Relaxed structures from a DFT study of In on P's site near the interface of Al2O3 on In-terminated InP(001)

They can include metastable forms and reference structures, such as a clean host or a free molecule. Learned potentials proposed many of the starting structures, and made any amorphous part.

A periodic cell (Al116H4In113O196P95, charge +2), relaxed in HSE06:
524
Lattice="11.8136 11.8136 0 -11.8136 11.8136 0 0.3338 0.4991 31.6408" pbc="T T T"
O -4.26 10.559 0.002
O 7.539 10.553 0.026
In -11.327 11.828 0.029
In 0.398 11.932 0.03
In -5.367 5.654 0.065
In 2.673 3.251 0.18
In -0.242 6.201 0.198
In -2.798 14.839 0.226
In 2.689 15.076 0.23
In -0.241 17.999 0.157
In 5.891 11.732 0.417
In -5.818 11.843 0.353
In -2.974 9.118 0.683
In 8.834 9.099 0.676
In -8.86 9.063 0.975
In 2.854 9.102 1.001
P -7.202 16.419 1.37
P 4.461 16.535 1.536
P 7.359 13.494 1.588
P -1.31 10.705 1.743
P 10.529 10.677 1.724
P -4.408 13.505 1.672
P -1.513 16.436 1.737
P 1.541 1.574 1.763
P -4.468 7.4 1.798
P 7.301 7.4 1.755
P 1.471 13.48 1.801
P 1.381 19.197 1.82
P 1.341 7.389 1.914
P -7.281 10.629 2.039
P 4.456 10.599 2.106
P -1.154 4.84 2.2
In -0.463 2.553 2.798
In 3.349 5.921 3.07
In 8.84 11.95 3.121
In -5.884 15.03 3.094
In 5.858 15.066 3.082
In -2.879 12.053 3.19
In -0.014 14.966 3.213
In 3.046 17.863 3.234
In -0.026 20.865 3.223
In 5.944 8.919 3.318
In -5.837 8.957 3.331
In -0.08 9.141 3.29
In -2.973 17.874 3.257
In -2.968 6.164 3.432
In -8.888 12.033 3.414
In 2.893 12.144 3.404
In 0.869 5.171 3.944
P 7.422 10.503 4.675
P -4.411 10.603 4.684
P -1.491 13.539 4.738
P -7.341 13.589 4.68
P 4.513 13.582 4.713
P -4.462 16.415 4.72
P 1.52 16.413 4.689
P 7.317 16.425 4.724
P -1.477 19.376 4.704
P 4.39 7.534 4.751
P -7.407 7.577 4.766
P -1.588 7.771 4.837
P -10.349 10.483 4.765
P 1.464 10.55 4.778
P 10.2 13.419 4.778
In -3.02 3.199 6.23
In -5.916 6.116 6.236
In 5.946 6.126 6.194
In 2.92 9.061 6.227
In 8.902 9.065 6.191
In -5.882 12.05 6.179
In 5.939 12.016 6.157
In 11.794 11.977 6.184
In -0.019 12.056 6.218
In -2.96 14.984 6.219
In 2.989 14.995 6.216
In 0.047 17.917 6.162
In -0.125 6.22 6.276
In -8.851 9.061 6.258
In -3.025 9.216 6.292
In -8.634 14.851 6.401
P 1.422 1.733 7.642
P 4.446 10.55 7.645
P -1.552 4.676 7.711
P 4.441 4.728 7.727
P -4.464 7.641 7.696
P 1.435 7.632 7.722
P 7.402 7.614 7.67
P 10.339 10.544 7.697
P -7.383 10.598 7.671
P -1.485 10.622 7.737
P -4.441 13.523 7.699
P 1.5 13.516 7.674
P 7.378 13.481 7.693
P -1.455 16.47 7.658
P 4.435 16.465 7.713
P 1.477 19.398 7.694
In 5.916 9.092 9.147
In 2.971 12.032 9.146
In -2.914 17.958 9.139
In -0.036 3.226 9.167
In -2.991 6.175 9.19
In 2.912 6.176 9.195
In -5.928 9.111 9.181
In -0.02 9.125 9.194
In 8.871 12.031 9.174
In -8.868 12.059 9.156
In -2.953 12.079 9.21
In -5.884 15.011 9.192
In 0.021 14.997 9.15
In 5.916 14.985 9.172
In 2.964 17.942 9.178
In 0.005 20.883 9.165
P 1.451 4.686 10.642
P 4.454 7.605 10.635
P 7.397 10.55 10.636
P -4.43 10.573 10.648
P 1.473 10.594 10.644
P -7.396 13.544 10.627
P 4.435 13.514 10.631
P 10.354 13.515 10.637
P -4.401 16.509 10.629
P 1.472 16.488 10.639
P 7.376 16.486 10.648
P 4.44 19.416 10.649
P 1.457 22.402 10.621
P -1.476 7.619 10.656
P -1.447 13.54 10.656
P -1.454 19.413 10.65
In 2.941 3.216 12.096
In 5.948 6.157 12.141
In -2.954 9.09 12.124
In 2.935 9.073 12.068
In 8.873 9.072 12.112
In -5.879 12.087 12.102
In 5.949 12.07 12.098
In -2.911 15.042 12.104
In 2.957 15.012 12.088
In 8.892 15.031 12.095
In 2.927 20.89 12.066
In -0.004 6.157 12.16
In 11.816 12.048 12.154
In 0.011 12.055 12.161
In 0.02 17.952 12.155
In 5.935 17.965 12.155
P 4.437 10.545 13.477
P -7.389 10.555 13.474
P 1.464 1.779 13.587
P -1.454 4.648 13.628
P 4.447 4.658 13.572
P -4.358 7.59 13.644
P 1.485 7.643 13.621
P 7.463 7.587 13.641
P -1.5 10.56 13.61
P 10.314 10.552 13.605
P -4.39 13.585 13.557
P 1.477 13.591 13.594
P 7.429 13.572 13.559
P -1.442 16.466 13.635
P 4.445 16.459 13.581
P 1.486 19.458 13.621
In -8.813 12.07 14.915
In 3.01 12.061 14.916
In 2.972 6.121 15.042
In -5.861 9.18 14.962
In 5.96 9.173 14.966
In 2.976 17.934 15.041
In -0.073 9.048 15.112
In -2.933 12.114 15.058
In 8.885 12.107 15.059
In -5.901 14.999 15.063
In 5.92 14.991 15.064
In -0.072 20.859 15.11
In -0.002 3.205 15.167
In -2.89 6.083 15.17
In 0.009 15.014 15.168
In -2.885 17.895 15.169
P 4.582 7.587 16.432
P 1.384 10.747 16.378
P -7.191 13.288 16.444
P 4.632 13.279 16.447
P 4.583 19.404 16.43
P 1.378 22.564 16.375
P -4.563 10.771 16.465
P 7.256 10.767 16.468
P 1.539 4.699 16.591
P -1.434 13.469 16.635
P 10.375 13.47 16.638
P -4.414 16.396 16.628
P 7.399 16.396 16.633
P 1.55 16.507 16.588
P -1.343 7.459 16.728
P -1.34 19.271 16.726
In 2.937 9.112 17.44
In 2.936 20.93 17.432
In -3.027 9.118 17.539
In 8.792 9.116 17.537
In 3.044 14.748 17.653
In -8.784 14.751 17.651
In -5.519 6.445 17.959
In 6.297 6.443 17.956
In -3.002 14.799 18.146
In 0.295 0.46 18.167
In 0.296 12.27 18.168
In 8.804 14.796 18.154
O 1.473 7.943 18.373
In 0.451 17.975 18.438
O 1.475 19.754 18.362
In 0.446 6.168 18.456
In -5.776 12.158 18.455
In 6.037 12.155 18.462
O -4.543 8.111 18.606
O 7.275 8.108 18.6
O 1.488 2.038 18.781
O 1.497 13.846 18.768
O -4.05 13.207 19.138
O 7.757 13.207 19.154
O -7.401 15.122 19.152
O 4.43 15.109 19.156
H -2.238 4.04 19.282
O -9.138 10.126 19.298
O 2.683 10.122 19.306
H -2.234 15.868 19.265
O -3.193 10.213 19.367
O 8.62 10.211 19.367
O 3.373 5.987 19.674
O -7.504 12.484 19.745
O 3.384 17.785 19.662
Al 1.303 20.799 19.748
Al 1.306 8.99 19.759
O -6.185 10.248 19.821
O 5.631 10.245 19.821
O 4.316 12.478 19.764
O 0.677 4.601 19.91
Al -4.687 9.289 19.933
Al 7.127 9.285 19.925
O 0.687 16.41 19.894
Al 4.58 4.809 19.995
O -0.394 9.344 20.026
Al 4.592 16.612 19.997
O -5.76 17.628 19.957
O 6.066 17.617 19.959
O -0.399 21.155 20.014
O -0.304 11.788 20.082
O 11.502 11.789 20.081
Al 1.101 2.924 20.241
Al 1.107 14.73 20.228
Al -1.723 10.645 20.333
Al 10.086 10.643 20.332
Al -7.849 10.834 20.31
Al 3.969 10.828 20.322
O -0.112 6.944 20.638
O -0.109 18.755 20.628
Al -7.459 14.036 20.733
Al 4.363 14.029 20.746
Al -3.864 13.218 20.948
O -0.42 2.464 21.018
Al 7.947 13.218 20.966
O -0.416 14.274 20.995
Al 3.07 6.799 21.144
O 2.253 8.318 21.109
O -5.582 13.975 21.115
O 6.236 13.97 21.144
Al 3.072 18.602 21.128
O 2.26 20.125 21.09
O 2.576 2.934 21.229
O 2.581 14.735 21.22
O -2.303 12.253 21.339
O 9.507 12.253 21.348
Al 0.422 5.497 21.398
O -4.673 8.218 21.401
O 7.142 8.222 21.394
Al 0.427 17.303 21.379
Al -5.627 6.692 21.524
Al 6.183 6.701 21.524
Al -0.864 8.336 21.517
Al -0.866 20.146 21.504
O -2.268 9.545 21.63
O -7.071 15.817 21.58
O 4.744 15.808 21.585
O -2.263 21.363 21.636
O -3.297 14.863 21.678
O 8.515 14.863 21.701
Al -0.463 12.607 21.794
Al 11.347 12.6 21.782
O -8.655 10.649 21.973
O 3.167 10.641 21.987
Al -1.575 3.254 22.14
O 2.091 5.646 22.135
O 4.528 6.915 22.142
O -4.528 11.945 22.134
Al -1.572 15.056 22.118
Al -5.137 15.474 22.102
Al 6.683 15.47 22.127
O 2.092 17.45 22.123
O 4.526 18.707 22.128
O 7.292 11.95 22.168
O -7.563 12.981 22.33
O -0.909 4.884 22.406
O 4.259 12.977 22.354
O -0.902 16.686 22.388
O -10.605 12.711 22.541
O 1.218 12.702 22.544
O -4.898 17.241 22.533
O 6.911 17.239 22.549
Al 3.051 4.074 22.589
Al 2.144 9.252 22.628
Al 3.042 15.873 22.581
O -1.983 19.191 22.636
Al 2.153 21.063 22.606
O -1.973 7.382 22.656
Al -3.366 8.559 22.699
Al 8.443 8.561 22.695
O 0.329 9.046 22.695
O 0.335 20.858 22.672
Al -5.882 12.888 22.778
Al 5.937 12.887 22.814
Al -2.885 11.498 23.006
Al 8.932 11.496 23.022
Al -8.985 12.138 22.982
Al 2.833 12.128 22.992
O -0.991 11.455 23.218
O 10.826 11.461 23.219
O -0.869 14.088 23.431
O -0.882 2.306 23.469
O -5.327 14.486 23.552
O 6.502 14.48 23.587
Al -1.572 17.821 23.627
Al -1.571 6.017 23.66
O 1.58 15.52 23.749
O 1.59 3.721 23.765
O 2.874 8.105 23.795
O 4.125 16.559 23.85
O 2.889 19.917 23.767
Al 0.99 2.04 23.937
O 4.134 4.773 23.851
Al 3.803 6.574 23.944
O -3.296 9.968 23.882
O 8.507 9.962 23.887
Al 0.998 13.834 23.949
Al 3.797 18.367 23.93
Al -0.055 10.219 23.982
Al -0.046 22.027 23.959
O -4.226 7.692 24.068
O -4.247 19.501 24.05
Al -4.572 5.986 24.235
O 1.776 10.333 24.235
O -3.033 12.906 24.16
O 8.792 12.888 24.21
Al -4.528 17.785 24.213
O 1.78 22.141 24.221
O -2.877 16.976 24.429
O -2.888 5.169 24.454
O -9.064 13.066 24.524
O 2.751 13.051 24.535
O -0.09 6.348 24.597
O -5.723 12.256 24.551
O 6.106 12.252 24.6
O -0.113 18.175 24.577
Al -4.533 13.546 24.783
Al 7.292 13.539 24.824
Al 1.144 16.901 24.836
Al 1.181 5.09 24.875
O 5.245 6.807 24.94
O 5.283 18.609 24.874
Al -1.563 13.421 25.085
Al 10.252 13.434 25.121
Al 2.404 20.782 25.227
Al -3.63 8.947 25.319
Al 8.15 8.934 25.32
Al 2.399 8.985 25.254
O 2.58 17.75 25.349
O 0.22 1.425 25.407
O 2.622 5.923 25.41
O -0.815 9.548 25.42
O 0.216 13.224 25.413
Al -6.806 16.524 25.398
Al 5.001 16.458 25.38
O -5.04 16.597 25.417
O 6.761 16.566 25.421
O -0.828 21.356 25.384
O -5.462 9.584 25.622
O 6.334 9.58 25.655
O -2.343 7.559 25.76
O -2.38 19.379 25.778
Al -3.335 4.104 25.892
Al -0.42 7.759 25.88
O -1.647 15.102 25.948
Al -3.327 15.909 25.886
Al -0.443 19.572 25.869
O -1.649 3.289 26.013
Al -6.388 8.15 26.026
Al -5.811 11.268 26.007
Al -8.158 13.308 26.029
Al 5.393 8.157 26.095
Al 6.016 11.266 26.059
Al 3.627 13.276 26.054
O -7.269 14.9 26.123
O 4.535 14.86 26.124
O -4.049 14.288 26.254
O 7.786 14.285 26.304
O 3.75 20.557 26.33
O 1.264 8.311 26.387
O 3.731 8.796 26.372
O 0.988 16.112 26.432
O 1.258 20.14 26.368
O 1.035 4.285 26.467
O -2.109 12.236 26.485
O 9.702 12.254 26.57
O -7.302 11.886 26.707
O 4.53 11.895 26.755
O -3.187 9.659 26.943
O 8.61 9.691 26.926
Al -1.526 10.485 26.902
Al 10.284 10.47 26.851
Al 0.766 0.959 26.967
Al 0.692 12.799 27.017
O 4.459 17.219 27.013
Al 2.633 5.118 27.144
O 4.52 5.408 27.09
Al 2.585 16.923 27.081
Al -0.385 3.545 27.227
O -0.66 6.499 27.19
Al -2.409 6.589 27.215
Al -0.449 15.4 27.225
O -0.675 18.331 27.182
Al -2.432 18.402 27.236
O 0.271 22.969 27.189
O -5.251 7.513 27.3
O 6.593 7.531 27.323
O 0.228 11.173 27.255
O -9.447 13.332 27.284
O 2.332 13.295 27.301
O -3.176 5.028 27.422
O -4.956 12.066 27.369
O 6.875 12.058 27.448
O -3.123 16.809 27.431
Al -3.43 13.011 27.561
Al 8.358 13.062 27.642
Al 2.649 19.919 27.729
Al 2.619 8.136 27.773
Al -7.004 15.529 27.885
Al 4.734 15.54 27.869
O -0.3 1.933 28.027
O 1.984 6.453 28.135
O -0.343 13.813 28.053
O 1.988 18.265 28.083
Al 5.602 6.358 28.321
Al -3.989 8.74 28.315
Al 7.826 8.774 28.313
O 3.002 15.662 28.342
Al 5.507 18.21 28.292
O -0.906 21.132 28.311
O 3.064 3.853 28.397
O -0.915 9.332 28.413
Al 0.332 6.08 28.548
Al -6.49 12.288 28.478
Al 5.308 12.315 28.523
Al 0.341 17.933 28.529
O 4.235 7.69 28.553
O -6.972 13.964 28.597
O 4.813 13.99 28.618
O -5.583 16.432 28.628
O 6.079 16.515 28.628
O 4.221 19.5 28.566
O -2.874 7.349 28.681
O -3.087 14.412 28.727
O -2.874 19.199 28.697
Al 0.484 22.088 28.668
O -0.169 4.386 28.807
Al 0.393 10.395 28.801
O -0.159 16.254 28.801
O 2.085 21.342 28.809
O 2.009 9.57 28.858
O -5.374 9.717 28.95
Al -8.791 13.806 28.928
Al 2.996 13.806 28.924
O 8.321 14.545 28.91
Al -3.855 15.985 28.889
Al 7.783 16.225 28.87
O 6.443 9.714 29.021
O -2.764 12 29.018
O 9.078 12.175 29.145
O -8.167 11.995 29.288
O 3.652 12.002 29.328
Al 10.707 12.824 29.339
Al -1.383 13.077 29.372
Al -1.661 8.284 29.698
Al -6.522 8.594 29.655
Al 5.261 8.586 29.679
Al -1.638 20.137 29.662
O -0.231 7.032 29.832
O -3.108 9.428 29.838
O 8.77 9.531 29.772
Al -4.037 10.974 29.849
O -0.163 18.949 29.791
O 0.005 23.365 29.84
Al -8.75 10.528 29.942
Al 7.766 11.006 29.874
O -0.152 11.748 29.873
O -5.692 7.069 29.987
O 6.115 7.056 29.985
Al 3.023 10.545 29.969
O -5.461 12.139 29.951
O 6.356 12.178 29.996
O 1.649 2.119 30.108
O 1.693 13.984 30.138
Al 0.436 3.409 30.173
Al 0.492 15.282 30.154
O -1.012 2.32 30.626
O -3.756 4.8 30.611
O -3.621 16.557 30.592
O 4.188 9.441 30.74
O -7.57 9.452 30.714
O -0.972 14.288 30.726
H -7.673 14.676 30.833
H 4.222 14.834 30.849
In 8.735 14.626 31.012
O 1.157 4.636 31.235
O 1.215 16.526 31.194
O -9.682 10.79 31.396
O 2.056 10.843 31.399
O -1.411 20.066 31.447
O -1.391 8.245 31.486
In -4.925 17.924 31.618
